Computed values

Calculations on the bcc-W Σ19 (116)[1-10] symmetric tilt grain boundary containing B (interstitial, 1.62 solute atoms per nm²) with PBEsol with spin–orbit coupling + Landauer transport (remark: the same calculation in r2SCAN missed its lab check on pure metals' clean boundaries; the functionals differ widely on the added resistance; may not be converged) yield an added area-specific resistance vs. the undoped boundary of -0.1 fΩ m², a RA of 1.32 fΩ m², an average reflection probability R of 51.7 % and a specific Landauer conductance (per unit area) of 0.3930 ×10¹⁵ S/m².
With r²SCAN + Landauer transport, we obtain for a Σ = 13 (510)[001] symmetrical tilt grain boundary decorated with zinc in face-centred cubic Cu (substituting for Cu, 3.07 solute atoms per nm²) (remark: this method missed its lab check on pure metals' clean boundaries; may not be converged) an added area-specific resistance vs. the undoped boundary of -0.003 fΩ m², a RA of 0.110 fΩ m², an average reflection probability R of 11.0 % and a specific Landauer conductance (per unit area) of 1.005 ×10¹⁵ S/m².
With r²SCAN + Landauer transport, we obtain for O at the Σ = 9 (221)[1-10] symmetric tilt grain boundary in fcc Ir (substituting for Ir, 4.51 solute atoms per nm²) (remark: this method missed its lab check on pure metals' clean boundaries; may not be converged) an added area-specific resistance vs. the undoped boundary of 0.328 fΩ m², a RA of 0.963 fΩ m², an average reflection probability R of 65.3 % and a specific Landauer conductance (per unit area) of 0.6785 ×10¹⁵ S/m².
With PBEsol + Landauer transport, we obtain for Ag at the Σ3 (112)[1-10] symmetric tilt grain boundary in fcc Rh (substituting for Rh, 2.83 solute atoms per nm²) (remark: the same calculation in r2SCAN missed its lab check on pure metals' clean boundaries; may not be converged) an added area-specific resistance vs. the undoped boundary of 0.069 fΩ m², a RA of 0.454 fΩ m², an average reflection probability R of 51.1 % and a specific Landauer conductance (per unit area) of 1.125 ×10¹⁵ S/m².
Calculations on the Σ3 (111) symmetric tilt grain boundary about the [1-10] axis in CsCl-type RuAl, with Ti substituting for Al (1.62 solute atoms per nm²) with LAK + Landauer transport (remark: the same calculation in r2SCAN missed its lab check on pure metals' clean boundaries; the solute hardly binds there; the solute's site lies off the boundary plane; may not be converged) yield an added area-specific resistance vs. the undoped boundary of 0.020 fΩ m², a RA of 1.55 fΩ m², an average reflection probability R of 68.2 % and a specific Landauer conductance (per unit area) of 0.4409 ×10¹⁵ S/m².
With PBEsol + Landauer transport, we obtain for Co replacing Ti at the (101) twin boundary of C54-type TiSi<sub>2</sub> (1.24 solute atoms per nm², with a the shortest axis and c the longest) (remark: the same calculation in r2SCAN missed its lab check on pure metals' clean boundaries; may not be converged) an added area-specific resistance vs. the undoped boundary of 0.662 fΩ m², a RA of 1.63 fΩ m², an average reflection probability R of 51.2 % and a specific Landauer conductance (per unit area) of 0.3137 ×10¹⁵ S/m².